| formula | case | functional | remark | quadrupole coupling C_Q of ¹⁷O [MHz] |
|---|---|---|---|---|
| underdense amorphous InGaZnO4 of density 5.53 g/cm³ | O atom (bonded to 2 In and 2 Zn; 3.81 Å from the defect) at an O vacancy (charge +2; the missing O was bonded to 2 Ga and 1 Zn; nearest metals Ga at 1.8 Å, Zn at 2.0 Å, Ga at 2.1 Å, Ga at 3.3 Å and Ga at 3.7 Å) | LAK on r²SCAN geometries | such values missed their lab check; a learned potential made the glass | -1.73 |